hexagonal CuGaZr [P6$_3$/mmc] by LAK (remark: not checked against measurements; the lattice has imaginary phonons at 295 K in one or more functionals) → ballistic conductance per area (across the (0001) plane) 0.709 ×10¹⁵ S/m², ballistic conductance per area (across the (10-10) plane) 0.624 ×10¹⁵ S/m², ballistic conductance per area (across the (11-20) plane) 0.644 ×10¹⁵ S/m², ballistic conductance per area (across the (10-11) plane) 0.696 ×10¹⁵ S/m², ballistic conductance per area (mean over all planes) 0.698 ×10¹⁵ S/m²
SiO$_2$(0001) (α-quartz, 9.7 geminal SiOH/nm²), etch step (*O)Si(OH)3 + H2O(g) + H2O(g) → *OH + H2O(g) + Si(OH)4(g) (H2O breaking the last Si-O back bond, with a second H2O as the proton's relay; once the site has reacted with 1 H2O), 1.44 nm² cell by HSE06-D3(BJ)//r2SCAN+rVV10 with a CCSD(T) cluster correction (remark: r2SCAN+rVV10 missed its lab check on barriers; a better way to the gas may need less; a higher saddle may lie on the way) → overall barrier (largest rise from any state to a later one, desorption included) 2.43 eV